Formula; Space group; Functional; Result
EuAu2; Imma; r2SCAN; "mean Bader basin volume V_Bader of Eu 19.7 Å^3; mean Bader basin volume V_Bader of Au 25.5 Å^3"
tetragonal strontium thorium fluoride Sr2ThF8; I4/mmm; r2SCAN; "mean Bader basin volume V_Bader of Sr 16.8 Å^3; mean Bader basin volume V_Bader of Th 17.2 Å^3; mean Bader basin volume V_Bader of F 16.2 Å^3"
tetragonal Mo-Mn-Co compound MoMnCo2; P4/mmm; r2SCAN; "mean Bader basin volume V_Bader of Mo 14.6 Å^3; mean Bader basin volume V_Bader of Mn 11.1 Å^3; mean Bader basin volume V_Bader of Co 12.7 Å^3"
hexagonal ordered HfSb0.5As0.5; P6_3/mmc; r2SCAN; "mean Bader basin volume V_Bader of Hf 15.0 Å^3; mean Bader basin volume V_Bader of Sb 31.3 Å^3; mean Bader basin volume V_Bader of As 25.4 Å^3"